When CaNiO₆Te (P312) is calculated with r2SCAN+U, of the electrons alone, at long wavelengths, the birefringence is 0.547 and the refractive index is 2.215.
When V₂Re intermetallic (P-3m1) is calculated with r²SCAN, the volume is 13.6 Å³ per atom.
When CePtGe₂ (cerium platinum germanide) (Immm) is calculated with r²SCAN, the magnetic moment is 0.06 μB per atom.
We ran r²SCAN on TaNiSi (tantalum nickel silicide) (Pnma) and found that its formation energy is -0.71 eV per atom.
When the (011) surface of Y₃WO₇ (yttrium tungsten oxide) (C222₁) is calculated with r²SCAN, the surface energy is 0.92 J/m².
When GeMoO₂ (R-3m) is calculated with r²SCAN, the magnetic moment is 0.00 μB per atom.
When a dilute Pb solute in Zr3GaC2 (P63/mmc) is calculated with r²SCAN, the heat of solution of Pb is -0.91 eV, the heat of solution of Pb at saturation is -0.19 eV and the change of volume by one atom of Pb is 5.6 Å³.
When the (100) surface of inverse spinel NiFe2O4 (Imma) (on: anion) is calculated with r2SCAN+U, the adsorption energy of H on an anion is -1.89 eV.